InGaZnO$_{4}$ with an amorphous structure, Ga atom (bonded to 5 O; to 4 O without the defect; 3.48 Å from the defect) at an O vacancy (charge +2; the missing O was bonded to 1 In and 3 Zn; nearest metals Zn at 2.0 Å, In at 2.2 Å, Zn at 2.4 Å, Zn at 2.7 Å and Zn at 3.3 Å) by LAK on r2SCAN geometries (remark: such values missed their lab check; a learned potential made the glass; includes a lasting rearrangement of the glass; the sign means little, as η is near 1) → ⁷¹Ga NMR quadrupolar coupling parameter C_Q -16.1 MHz